Simulation summary

compound	symmetry	system	method	remark	result
triclinic PbLi3NaO4	P-1, #2	-	DFT (LDA)	doubtful	hole mass (harmonic mean over directions) 2.156 m_e
monoclinic ScSb3Se2Te4	Pm, #6	sheet, thickness of 2 layers	PBE+D3(BJ)	-	hole mass (harmonic mean over directions) 0.508 m_e
monoclinic SnZn2GeN4	Pc, #7	-	PBE+D3(BJ)	-	hole mass (harmonic mean over directions) 0.316 m_e
monoclinic W2S3Se	Pm, #6	-	r²SCAN+D3(BJ)	-	hole mass (harmonic mean over directions) 0.693 m_e
InGa2N3	Cm	-	DFT-PBE	-	hole mass (harmonic mean over directions) 0.261 m_e
monoclinic MgSiO3	C2/m, #12	-	DFT (LDA)	-	hole mass (harmonic mean over directions) 2.720 m_e
monoclinic Sn2Ge4Se3Te3	Cm, #8	-	DFT (r2SCAN)	-	hole mass (harmonic mean over directions) 0.071 m_e
rhombohedral SnCdMgGeO6	R3, #146	-	DFT-PBEsol	-	hole mass (harmonic mean over directions) 1.944 m_e; shear modulus (Hill average) 87.08 GPa; Young's modulus (Hill average) 224.7 GPa; elastic constant C11 320.0 GPa; elastic constant C12 135.5 GPa; elastic constant C13 110.9 GPa
tetragonal SrHBr	P4/nmm, #129	-	PBEsol+D3	-	hole mass (harmonic mean over directions) 0.692 m_e
Ga2TeSe	P3m1	-	DFT (r2SCAN)	-	hole mass (harmonic mean over directions) 0.195 m_e
monoclinic ZnMg3Si4O12	C2, #5	-	PBE+D3(BJ)	doubtful	hole mass (harmonic mean over directions) 4.211 m_e
trigonal GaInSe2	P3m1, #156	sheet, thickness of 2 layers	PBE+D3(BJ)	-	hole mass (harmonic mean over directions) 1.928 m_e
Sc2TaNbO8	C222	-	DFT-PBEsol	doubtful	hole mass (harmonic mean over directions) 1.812 m_e
SnSi5C6	P31m	-	GLLB-SC	-	hole mass (harmonic mean over directions) 0.639 m_e
Cd2MgZn3O6	P1	-	mBJ	-	hole mass (harmonic mean over directions) 1.255 m_e
half-Heusler NiHfSi	-	-	DFT-PBEsol	-	hole mass (harmonic mean over directions) 0.710 m_e; shear modulus (Hill average) 94.09 GPa; Young's modulus (Hill average) 237.8 GPa; elastic constant C11 294.2 GPa; elastic constant C12 104.8 GPa
orthorhombic SnGeSi4O12	C222, #21	-	DFT-PBE	doubtful	hole mass (harmonic mean over directions) 3.129 m_e
1T-HfSe2	P-3m1	-	rev-vdW-DF2	-	hole mass (harmonic mean over directions) 0.368 m_e
rhombohedral Al4InP2As3	R3m, #160	-	DFT-PBEsol	-	hole mass (harmonic mean over directions) 0.253 m_e; shear modulus (Hill average) 38.39 GPa; Young's modulus (Hill average) 98.08 GPa; elastic constant C11 131.6 GPa; elastic constant C12 47.46 GPa
monoclinic W3S5Se	Cm, #8	sheet, thickness of 2 layers	r²SCAN+D3(BJ)	-	hole mass (harmonic mean over directions) 1.035 m_e
rhombohedral GeCrTe3	R-3, #148	sheet, thickness 1 layer	r²SCAN+D3(BJ)	-	hole mass (harmonic mean over directions) 0.214 m_e; largest spin moment on one atom 3.318 μB
triclinic Ti2Br3Cl5	P1, #1	-	rSCAN	doubtful	hole mass (harmonic mean over directions) 3.380 m_e
rhombohedral Cd3ZnMg4Te8	R3m, #160	-	DFT-PBEsol	-	hole mass (harmonic mean over directions) 0.256 m_e; shear modulus (Hill average) 13.57 GPa; Young's modulus (Hill average) 36.50 GPa; elastic constant C11 61.56 GPa; elastic constant C12 30.51 GPa; elastic constant C13 26.54 GPa
4H-CdI2	P63mc	sheet, 3 layers	r²SCAN+D3(BJ)	-	hole mass (harmonic mean over directions) 0.763 m_e